Within rev-vdW-DF2, a bilayer of GaSe-type GaInS2 (S-Ga-In-S from the bottom) on SnS2 in AbC CaaC stacking (atomic planes listed from the bottom, A/B/C for anions, layers strained to share one in-plane unit cell) (remark: not checked against measurements) is found to have an energy relative to AbC AbbA stacking of 79.30 meV per unit cell, an interlayer gap Δz between the interfacial atomic planes of 3.713 Å and a potential step (top vacuum minus bottom vacuum) of -334.2 mV.